At the linear response in PBEsol level, tetragonal PtCuAl$_{4}$ in P4/mmm shows an electron-phonon interaction constant λ of 0.33.
At the linear response in PBEsol level, orthorhombic ZrGe$_{3}$ in Cmcm shows an electron-phonon interaction constant λ of 0.37.
At the linear response in PBEsol level, orthorhombic NaBa$_{2}$O in Cmme shows an electron-phonon interaction constant λ of 0.14.
At the linear response in PBEsol level, cubic Nb$_{2}$ReOs in Fm-3m shows an electron-phonon interaction constant λ of 0.99.